At the r2SCAN with independent particles and HSE06's gap, at long wavelengths level, barium tellurite (P2<sub>1</sub>/m, No. 11) shows a static birefringence Δn (IPA) of 0.146 and an independent-particle refractive index in the long-wavelength limit of 1.94.

According to r2SCAN+rVV10 with independent particles and HSE06's gap, at long wavelengths, SeBr2Cl2 (I-42m) has a static birefringence Δn (IPA) of 0.143 and an independent-particle refractive index in the long-wavelength limit of 2.32.

At the r2SCAN+rVV10 with independent particles and HSE06's gap, at long wavelengths level, InHg<sub>2</sub>NaO<sub>4</sub> (C2/m, No. 12) shows a static birefringence Δn (IPA) of 0.332 and an independent-particle refractive index in the long-wavelength limit of 2.12.

According to r2SCAN with independent particles and HSE06's gap, at long wavelengths, CsP<sub>5</sub> (Imm2, No. 44) has a static birefringence Δn (IPA) of 0.549 and an independent-particle refractive index in the long-wavelength limit of 2.21.

At the r2SCAN+rVV10 with independent particles and HSE06's gap, at long wavelengths level, cesium antimony bromide (P-3m1, No. 164) shows a static birefringence Δn (IPA) of 0.008 and an independent-particle refractive index in the long-wavelength limit of 2.18.

According to r2SCAN with independent particles and HSE06's gap, at long wavelengths, SbB<sub>3</sub>O<sub>6</sub> (C2, No. 5) has a static birefringence Δn (IPA) of 0.154 and an independent-particle refractive index in the long-wavelength limit of 1.79.

According to r2SCAN+rVV10 with independent particles and HSE06's gap, at long wavelengths, GaAl2AsSe3 (Cm) has a static birefringence Δn (IPA) of 0.025 and an independent-particle refractive index in the long-wavelength limit of 2.57.

According to r2SCAN with independent particles and HSE06's gap, at long wavelengths, Y<sub>3</sub>NaSiS<sub>7</sub> (P6<sub>3</sub>, No. 173) has a static birefringence Δn (IPA) of 0.021 and an independent-particle refractive index in the long-wavelength limit of 2.47.